Relaxed structures from a DFT study of interstitial Au at the 90° Shockley partial in Si (Fd-3m)

They can include metastable forms and reference structures, such as a clean host or a free molecule. Learned potentials proposed many of the starting structures, and made any amorphous part.

The defect in the dipole's cell (AuSi576, charge +1), relaxed in r2SCAN:
577
Lattice="18.8433 -18.9121 -0.0004 21.0148 18.9121 -0.0003 0 0 15.3992" pbc="T T T"
Si 16.459 -12.987 0.048
Si 23.084 -12.99 0.045
Si 18.674 -12.199 0.041
Si 25.256 -12.156 0.037
Si 11.931 -9.845 0.032
Si 14.17 -9.046 0
Si 9.706 -5.786 0.048
Si 30.733 3.4 0.038
Si 30.719 5.811 0.032
Si 32.952 6.668 0.047
Si 26.252 9.066 0.003
Si 21.785 9.854 -0.002
Si 28.492 9.862 0.032
Si 15.176 12.162 0.03
Si 21.756 12.214 0.039
Si 17.349 12.994 0.039
Si 21.01 -16.149 0.103
Si 16.563 -15.346 0.092
Si 7.475 -6.651 0.053
Si 9.696 -3.37 0.069
Si 31.846 -2.98 0.067
Si 5.07 -2.745 0.11
Si 35.368 2.754 0.098
Si 8.646 2.898 0.129
Si 4.343 3.57 0.102
Si 23.97 13.003 0.05
Si 17.257 15.344 0.088
Si 23.874 15.362 0.093
Si 19.43 16.16 0.098
Si 37.968 -0.395 0.182
Si 2.486 0.406 0.194
Si 35.714 0.399 0.229
Si 4.742 -0.39 0.262
Si 31.502 -0.701 0.367
Si 9.09 0.62 0.533
Si 29.273 -0.661 1.186
Si 11.358 0.629 1.423
Si 15.74 -0.397 1.689
Si 22.395 -0.387 1.748
Si 24.649 0.423 1.667
Si 26.384 -5.904 1.842
Si 26.458 -3.557 1.797
Si 13.148 -3.474 1.823
Si 19.895 -3.543 1.824
Si 28.683 -2.859 1.798
Si 15.448 -2.742 1.818
Si 22.131 -2.737 1.813
Si 18.001 0.395 1.752
Si 18.281 2.744 1.815
Si 24.938 2.765 1.816
Si 11.775 2.91 1.784
Si 27.228 3.493 1.816
Si 13.989 3.595 1.801
Si 20.515 3.552 1.828
Si 14.052 5.934 1.841
Si 15.293 -9.838 1.929
Si 21.952 -9.838 1.917
Si 28.521 -9.797 1.864
Si 17.526 -9.055 1.917
Si 24.149 -9.028 1.906
Si 30.741 -6.785 1.859
Si 17.557 -6.692 1.874
Si 24.174 -6.681 1.865
Si 13.085 -5.854 1.879
Si 19.79 -5.902 1.865
Si 20.627 5.911 1.867
Si 27.324 5.874 1.882
Si 29.585 6.631 1.945
Si 16.258 6.701 1.864
Si 22.858 6.706 1.877
Si 9.686 6.799 1.86
Si 16.284 9.044 1.905
Si 22.897 9.069 1.918
Si 11.905 9.809 1.865
Si 18.479 9.852 1.916
Si 25.127 9.854 1.932
Si 17.701 -16.14 2.024
Si 19.897 -15.345 2.02
Si 13.089 -13.016 1.98
Si 19.789 -12.99 1.971
Si 15.32 -12.21 1.968
Si 21.988 -12.193 1.963
Si 10.813 -9.025 1.958
Si 10.827 -6.62 1.961
Si 32.926 -5.996 1.968
Si 6.319 -5.883 1.983
Si 32.877 -3.667 2.028
Si 6.247 -3.511 2.022
Si 35.009 -2.779 2.03
Si 8.467 -2.647 2.03
Si 31.972 2.662 1.975
Si 5.439 2.77 2.038
Si 34.208 3.523 2.021
Si 7.568 3.662 2.041
Si 7.508 5.994 1.968
Si 29.607 9.038 1.958
Si 18.446 12.206 1.96
Si 25.107 12.224 1.969
Si 20.642 13.004 1.97
Si 20.541 15.359 2.017
Si 22.736 16.155 2.026
Si 1.417 -0.398 2.112
Si 39.025 0.412 2.107
Si 34.705 -0.43 2.197
Si 5.808 0.424 2.211
Si 32.415 0.275 2.278
Si 8.087 -0.31 2.393
Au 29.88 0.992 2.839
Si 12.372 -0.304 3.417
Si 25.588 -0.438 3.607
Si 14.665 0.405 3.589
Si 29.647 -3.739 3.749
Si 16.549 -3.541 3.749
Si 23.18 -3.547 3.744
Si 18.811 -2.752 3.747
Si 25.404 -2.781 3.724
Si 12.025 -2.646 3.74
Si 19.076 -0.401 3.683
Si 21.329 0.411 3.686
Si 14.994 2.748 3.718
Si 17.216 3.538 3.743
Si 10.773 3.758 3.734
Si 18.637 -9.843 3.847
Si 25.226 -9.821 3.836
Si 20.851 -9.052 3.837
Si 27.423 -9.047 3.79
Si 14.195 -6.669 3.808
Si 20.877 -6.696 3.795
Si 27.425 -6.725 3.772
Si 29.644 -6.049 3.772
Si 16.451 -5.904 3.795
Si 23.091 -5.899 3.786
Si 21.599 2.762 3.751
Si 28.245 2.757 3.823
Si 23.857 3.559 3.758
Si 17.322 5.894 3.784
Si 23.963 5.92 3.8
Si 10.779 6.063 3.772
Si 12.998 6.739 3.771
Si 19.536 6.7 3.796
Si 26.216 6.687 3.817
Si 13.003 9.059 3.79
Si 19.572 9.058 3.836
Si 15.202 9.827 3.835
Si 21.785 9.854 3.848
Si 16.565 -15.346 3.942
Si 16.457 -12.988 3.899
Si 23.084 -12.989 3.894
Si 18.673 -12.201 3.89
Si 25.256 -12.156 3.886
Si 11.925 -9.851 3.883
Si 14.167 -9.051 3.85
Si 7.476 -6.652 3.902
Si 9.707 -5.786 3.898
Si 9.697 -3.37 3.918
Si 27.742 0.423 3.85
Si 30.749 3.374 3.935
Si 30.699 5.809 3.884
Si 32.945 6.656 3.902
Si 26.252 9.066 3.853
Si 28.493 9.861 3.883
Si 15.177 12.159 3.885
Si 21.757 12.214 3.889
Si 17.348 12.995 3.892
Si 23.97 13.003 3.899
Si 23.874 15.362 3.943
Si 21.01 -16.15 3.953
Si 31.774 -2.885 3.953
Si 5.071 -2.746 3.959
Si 37.964 -0.393 4.042
Si 2.486 0.406 4.044
Si 35.37 2.757 3.963
Si 8.647 2.898 3.978
Si 4.343 3.57 3.952
Si 17.256 15.346 3.952
Si 19.429 16.161 3.951
Si 4.742 -0.39 4.111
Si 35.711 0.405 4.114
Si 31.319 -0.61 4.371
Si 9.091 0.62 4.382
Si 11.36 0.629 5.273
Si 29.025 -0.658 5.422
Si 15.74 -0.396 5.539
Si 22.376 -0.386 5.621
Si 18.001 0.394 5.602
Si 24.626 0.42 5.59
Si 11.775 2.91 5.633
Si 28.521 -9.795 5.713
Si 30.74 -6.786 5.708
Si 17.557 -6.692 5.725
Si 24.157 -6.699 5.717
Si 13.086 -5.853 5.729
Si 19.79 -5.902 5.717
Si 26.363 -5.937 5.696
Si 26.41 -3.6 5.669
Si 13.148 -3.473 5.673
Si 19.894 -3.543 5.677
Si 28.628 -2.943 5.665
Si 15.448 -2.742 5.668
Si 22.13 -2.738 5.671
Si 18.28 2.742 5.664
Si 24.948 2.769 5.688
Si 13.989 3.595 5.651
Si 20.513 3.553 5.679
Si 14.052 5.933 5.691
Si 20.627 5.911 5.717
Si 16.258 6.7 5.714
Si 22.857 6.707 5.73
Si 9.686 6.8 5.708
Si 11.905 9.809 5.712
Si 13.093 -13.014 5.834
Si 19.787 -12.993 5.821
Si 15.32 -12.207 5.817
Si 21.984 -12.199 5.813
Si 15.294 -9.837 5.78
Si 21.945 -9.845 5.767
Si 17.526 -9.054 5.767
Si 10.816 -9.021 5.81
Si 24.141 -9.042 5.757
Si 10.828 -6.617 5.811
Si 32.917 -5.977 5.805
Si 6.32 -5.883 5.833
Si 27.228 3.565 5.785
Si 27.32 5.924 5.765
Si 7.508 5.994 5.817
Si 29.594 6.636 5.817
Si 16.284 9.042 5.755
Si 29.612 9.042 5.809
Si 22.897 9.069 5.769
Si 18.479 9.852 5.766
Si 25.127 9.855 5.783
Si 18.447 12.205 5.811
Si 25.108 12.225 5.818
Si 20.643 13.004 5.82
Si 17.7 -16.141 5.876
Si 19.896 -15.347 5.87
Si 32.86 -3.641 5.872
Si 6.249 -3.511 5.87
Si 34.993 -2.761 5.879
Si 8.469 -2.647 5.879
Si 31.978 2.665 5.892
Si 5.44 2.771 5.887
Si 34.197 3.529 5.876
Si 7.568 3.663 5.89
Si 20.542 15.359 5.868
Si 22.737 16.155 5.876
Si 1.419 -0.398 5.963
Si 34.622 -0.416 6.045
Si 39.028 0.412 5.961
Si 5.81 0.424 6.059
Si 8.088 -0.31 6.241
Si 32.339 0.327 6.221
Si 12.373 -0.304 7.268
Si 28.014 0.321 7.357
Si 14.666 0.405 7.439
Si 19.066 -0.401 7.539
Si 25.727 -0.399 7.469
Si 27.422 -9.053 7.642
Si 20.881 -6.691 7.647
Si 27.424 -6.734 7.625
Si 29.646 -6.069 7.628
Si 16.452 -5.902 7.645
Si 23.095 -5.889 7.638
Si 29.654 -3.768 7.606
Si 16.549 -3.54 7.6
Si 23.192 -3.533 7.601
Si 18.809 -2.752 7.599
Si 25.413 -2.743 7.584
Si 12.026 -2.645 7.59
Si 21.314 0.413 7.551
Si 14.994 2.748 7.568
Si 28.4 2.664 7.631
Si 21.592 2.764 7.605
Si 17.216 3.536 7.592
Si 23.849 3.561 7.618
Si 10.772 3.759 7.583
Si 17.323 5.891 7.632
Si 10.779 6.064 7.621
Si 12.998 6.739 7.619
Si 19.536 6.699 7.646
Si 13.002 9.059 7.639
Si 16.457 -12.987 7.748
Si 23.084 -12.991 7.744
Si 18.672 -12.201 7.74
Si 25.256 -12.159 7.736
Si 11.931 -9.845 7.734
Si 18.638 -9.841 7.697
Si 25.225 -9.826 7.687
Si 14.17 -9.047 7.7
Si 20.853 -9.049 7.687
Si 14.197 -6.666 7.659
Si 9.707 -5.784 7.748
Si 23.961 5.924 7.654
Si 26.207 6.713 7.689
Si 19.573 9.057 7.685
Si 26.248 9.084 7.714
Si 15.199 9.835 7.679
Si 21.786 9.854 7.698
Si 28.494 9.863 7.735
Si 15.171 12.17 7.724
Si 21.758 12.213 7.738
Si 17.345 13 7.738
Si 23.972 13.003 7.749
Si 21.011 -16.15 7.802
Si 16.563 -15.346 7.793
Si 7.477 -6.65 7.752
Si 9.697 -3.369 7.768
Si 31.777 -2.889 7.812
Si 5.073 -2.745 7.808
Si 35.369 2.758 7.811
Si 8.646 2.899 7.828
Si 30.732 3.389 7.773
Si 4.343 3.569 7.802
Si 30.72 5.803 7.75
Si 32.951 6.668 7.753
Si 17.249 15.352 7.794
Si 23.877 15.362 7.791
Si 19.425 16.162 7.797
Si 37.95 -0.394 7.885
Si 2.492 0.406 7.891
Si 35.69 0.401 7.946
Si 4.746 -0.39 7.96
Si 31.331 -0.609 8.212
Si 9.09 0.621 8.232
Si 11.359 0.629 9.122
Si 29.076 -0.621 9.162
Si 15.737 -0.396 9.392
Si 24.655 0.412 9.411
Si 26.37 -5.926 9.545
Si 26.433 -3.588 9.511
Si 13.148 -3.472 9.524
Si 19.896 -3.542 9.529
Si 28.649 -2.904 9.497
Si 15.447 -2.741 9.519
Si 22.13 -2.735 9.522
Si 22.399 -0.385 9.462
Si 17.997 0.395 9.458
Si 18.277 2.744 9.517
Si 24.965 2.757 9.527
Si 11.774 2.911 9.482
Si 13.987 3.596 9.5
Si 20.51 3.554 9.533
Si 14.051 5.934 9.54
Si 15.295 -9.836 9.63
Si 21.947 -9.843 9.617
Si 28.521 -9.8 9.564
Si 17.527 -9.053 9.617
Si 24.143 -9.038 9.607
Si 30.743 -6.797 9.562
Si 17.558 -6.691 9.575
Si 24.164 -6.694 9.567
Si 13.085 -5.852 9.579
Si 19.791 -5.901 9.567
Si 27.266 3.497 9.551
Si 20.624 5.912 9.569
Si 27.334 5.878 9.591
Si 16.258 6.698 9.559
Si 22.855 6.709 9.582
Si 9.686 6.797 9.559
Si 16.285 9.04 9.595
Si 22.896 9.071 9.62
Si 11.906 9.8 9.565
Si 18.479 9.852 9.613
Si 25.123 9.865 9.64
Si 17.703 -16.14 9.724
Si 19.898 -15.346 9.719
Si 13.095 -13.014 9.682
Si 19.788 -12.991 9.671
Si 15.321 -12.207 9.668
Si 21.986 -12.197 9.663
Si 10.815 -9.021 9.66
Si 10.828 -6.617 9.661
Si 32.921 -5.988 9.656
Si 6.32 -5.881 9.683
Si 32.865 -3.656 9.72
Si 6.248 -3.51 9.72
Si 34.994 -2.762 9.727
Si 8.469 -2.646 9.729
Si 31.965 2.659 9.725
Si 5.439 2.77 9.738
Si 34.186 3.526 9.719
Si 7.567 3.661 9.741
Si 7.507 5.992 9.668
Si 29.595 6.637 9.662
Si 29.61 9.041 9.66
Si 18.448 12.205 9.654
Si 25.106 12.232 9.672
Si 20.644 13.004 9.667
Si 20.545 15.359 9.711
Si 22.739 16.155 9.722
Si 1.421 -0.398 9.806
Si 39.031 0.413 9.797
Si 34.63 -0.415 9.895
Si 5.81 0.424 9.91
Si 8.089 -0.309 10.092
Si 32.348 0.318 10.063
Si 12.37 -0.303 11.118
Si 28.042 0.323 11.121
Si 25.75 -0.394 11.298
Si 14.661 0.406 11.29
Si 29.657 -3.756 11.442
Si 16.55 -3.539 11.45
Si 23.203 -3.529 11.447
Si 18.811 -2.751 11.449
Si 25.426 -2.737 11.425
Si 12.024 -2.645 11.44
Si 19.076 -0.4 11.388
Si 21.33 0.411 11.393
Si 14.991 2.749 11.418
Si 17.211 3.54 11.443
Si 10.772 3.757 11.434
Si 18.64 -9.839 11.547
Si 25.226 -9.824 11.536
Si 27.422 -9.051 11.491
Si 14.17 -9.046 11.55
Si 20.855 -9.047 11.537
Si 14.198 -6.665 11.509
Si 20.885 -6.689 11.496
Si 27.426 -6.731 11.473
Si 29.646 -6.06 11.473
Si 16.453 -5.901 11.495
Si 23.099 -5.885 11.486
Si 28.397 2.663 11.457
Si 21.602 2.762 11.45
Si 23.863 3.555 11.455
Si 17.32 5.896 11.483
Si 23.966 5.918 11.499
Si 10.778 6.062 11.472
Si 12.998 6.736 11.471
Si 19.533 6.702 11.496
Si 26.218 6.689 11.516
Si 13.004 9.055 11.491
Si 19.57 9.059 11.535
Si 15.205 9.817 11.524
Si 21.783 9.856 11.548
Si 16.564 -15.344 11.64
Si 16.461 -12.986 11.597
Si 23.083 -12.991 11.594
Si 18.675 -12.199 11.59
Si 25.256 -12.158 11.586
Si 11.931 -9.845 11.583
Si 7.476 -6.649 11.602
Si 9.706 -5.784 11.598
Si 9.696 -3.369 11.618
Si 30.73 3.385 11.609
Si 30.72 5.802 11.594
Si 32.951 6.668 11.6
Si 26.253 9.068 11.554
Si 28.493 9.866 11.583
Si 15.184 12.145 11.562
Si 21.756 12.215 11.588
Si 17.351 12.994 11.585
Si 23.969 13.007 11.601
Si 17.262 15.346 11.633
Si 23.874 15.364 11.643
Si 19.434 16.16 11.642
Si 21.01 -16.15 11.652
Si 31.787 -2.898 11.657
Si 5.071 -2.745 11.659
Si 37.971 -0.394 11.726
Si 2.487 0.405 11.74
Si 35.369 2.759 11.652
Si 8.646 2.898 11.678
Si 4.342 3.57 11.652
Si 4.743 -0.39 11.81
Si 35.724 0.405 11.778
Si 31.341 -0.618 12.04
Si 9.09 0.62 12.083
Si 29.07 -0.614 12.95
Si 11.358 0.629 12.974
Si 15.737 -0.396 13.239
Si 24.679 0.412 13.249
Si 28.66 -2.894 13.34
Si 22.415 -0.384 13.307
Si 17.997 0.396 13.301
Si 11.774 2.91 13.334
Si 28.521 -9.798 13.414
Si 30.743 -6.791 13.407
Si 17.56 -6.69 13.425
Si 24.167 -6.691 13.415
Si 13.085 -5.853 13.428
Si 19.794 -5.899 13.416
Si 26.374 -5.922 13.393
Si 26.444 -3.582 13.354
Si 13.147 -3.472 13.373
Si 19.9 -3.54 13.377
Si 15.446 -2.741 13.367
Si 22.137 -2.733 13.367
Si 18.277 2.745 13.362
Si 24.968 2.757 13.372
Si 27.266 3.498 13.385
Si 13.988 3.595 13.352
Si 20.51 3.554 13.374
Si 14.052 5.933 13.392
Si 20.625 5.912 13.416
Si 27.334 5.876 13.433
Si 16.257 6.701 13.414
Si 22.856 6.707 13.426
Si 9.685 6.798 13.409
Si 11.904 9.805 13.414
Si 13.098 -13.011 13.528
Si 19.789 -12.991 13.521
Si 15.324 -12.205 13.516
Si 21.986 -12.196 13.513
Si 15.297 -9.835 13.479
Si 21.949 -9.842 13.467
Si 17.529 -9.052 13.467
Si 10.815 -9.022 13.508
Si 24.145 -9.035 13.456
Si 10.828 -6.617 13.51
Si 32.936 -6.022 13.49
Si 6.319 -5.882 13.533
Si 32.902 -3.704 13.531
Si 7.507 5.993 13.517
Si 29.592 6.641 13.501
Si 16.283 9.044 13.453
Si 29.609 9.043 13.506
Si 22.896 9.07 13.467
Si 18.478 9.851 13.465
Si 25.127 9.855 13.482
Si 18.447 12.204 13.507
Si 25.107 12.225 13.519
Si 20.642 13.004 13.519
Si 17.7 -16.141 13.572
Si 19.897 -15.346 13.569
Si 6.247 -3.511 13.571
Si 35.012 -2.773 13.565
Si 8.467 -2.647 13.58
Si 39.03 0.412 13.65
Si 31.971 2.663 13.558
Si 5.439 2.77 13.588
Si 34.19 3.529 13.563
Si 7.567 3.662 13.591
Si 20.542 15.359 13.563
Si 22.737 16.156 13.575
Si 1.421 -0.397 13.66
Si 34.672 -0.421 13.713
Si 32.416 0.325 13.841
Si 5.807 0.423 13.76
Si 8.086 -0.31 13.942
Si 28.054 0.34 14.919
Si 12.371 -0.304 14.968
Si 25.765 -0.396 15.145
Si 14.664 0.405 15.14
Si 19.072 -0.4 15.231
Si 21.324 0.411 15.229
Si 27.423 -9.048 15.341
Si 20.886 -6.688 15.346
Si 27.428 -6.728 15.321
Si 29.647 -6.052 15.321
Si 16.452 -5.902 15.344
Si 23.102 -5.884 15.335
Si 29.673 -3.744 15.289
Si 16.549 -3.539 15.298
Si 23.205 -3.528 15.294
Si 18.809 -2.751 15.295
Si 25.429 -2.735 15.267
Si 12.024 -2.646 15.29
Si 14.995 2.748 15.268
Si 28.399 2.67 15.298
Si 21.593 2.762 15.295
Si 17.216 3.539 15.293
Si 23.849 3.557 15.292
Si 10.772 3.758 15.284
Si 17.322 5.894 15.334
Si 23.962 5.918 15.345
Si 10.779 6.063 15.322
Si 12.997 6.739 15.321
Si 19.535 6.7 15.346
Si 13.003 9.06 15.341
Si 18.64 -9.84 15.397
Si 25.227 -9.822 15.386
Si 20.855 -9.046 15.387
Si 14.197 -6.666 15.358
Si 26.216 6.686 15.36
Si 19.571 9.058 15.386
Si 15.201 9.829 15.384
